DFT results

[r2SCAN+rVV10] a-GeSe2, one Ne atom, at the TS, bottleneck of one cell, d(center–nearest atom) = 2.06 Å in the unperturbed host, guest–host d_min = 2.75 Å for Ne···Se (remark: a learned potential made the glass; the top is approximate, as no saddle converged): Bader charge of Ne = -0.05 e, largest displacement of an atom of the glass = 0.78 Å, strain energy of the glass = 0.32 eV